Calculated properties

## tetragonal Mg4PdGa3 (P4/mmm, tetragonal)
r²SCAN results
permittivity at 633 nm (ε1): -23
permittivity at 633 nm (ε2): 11

## MgPd12Pt3 (P4/mmm)
r²SCAN results
states at the Fermi level: 1.43 per eV per atom

## hexagonal Cu2U3Se7 (P63, hexagonal)
r²SCAN results
shear modulus: 37.5 GPa
Young's modulus: 95.1 GPa
Poisson ratio: 0.27
density: 8.52 g/cm³
hydrostatic bulk modulus: 67.8 GPa
universal anisotropy index: 0.20

## monoclinic ordered Cs0.5Rb0.5O2 (C2/m, monoclinic)
r²SCAN results
nearest neighbours (O–O): 1.33 Å
nearest neighbours (Rb–O): 2.87 Å
nearest neighbours (Cs–O): 2.98 Å

## Ca4Zn3Ga (R-3m)
r²SCAN results
shear modulus: 25.4 GPa
Young's modulus: 62.4 GPa
Poisson ratio: 0.23
density: 3.63 g/cm³
hydrostatic bulk modulus: 38.1 GPa
universal anisotropy index: 1.1

## AuIn5S8 (F-43m)
r2SCAN shifted to the HSE06 gap results
direct absorption at 589 nm: 4.6 per μm
efficiency of an ideal solar cell 0.5 μm thick by direct absorption: 13.4 %

## Sc4COS2 (P2/m)
r²SCAN results
elastic constant (C46): 10.2 GPa

## orthorhombic Sr2NbO3N (Cmcm, orthorhombic)
r²SCAN results
distance to the next valence band: 0.83 eV

## monoclinic KPb2YBr8 (P2/m, monoclinic)
r2SCAN+rVV10 results
mean Bader basin volume (K): 21.1 Å³
mean Bader basin volume (Pb): 25.9 Å³
mean Bader basin volume (Y): 14.9 Å³
mean Bader basin volume (Br): 41.5 Å³

## hexagonal Ti3Cr2Ge3 (P63/mcm, hexagonal)
r²SCAN results
mean Bader charge (Ti): 1.11 e
mean Bader charge (Cr): 0.53 e
mean Bader charge (Ge): -1.46 e

## trigonal ordered CaAs0.5P0.5 (P3m1, trigonal)
r2SCAN+rVV10 results
formation energy: -1.25 eV/atom

## cubic HfPt2Zn (Fm-3m, cubic)
r²SCAN results
electrons per atom (filled shells, Hf 5d): 3.1
band centre from the Fermi level (filled shells, Hf 5d): -3.67 eV
electrons per atom (filled shells, Pt 5d): 9.0
band centre from the Fermi level (filled shells, Pt 5d): -3.86 eV
electrons per atom (filled shells, Zn 3d): 10
band centre from the Fermi level (filled shells, Zn 3d): -7.59 eV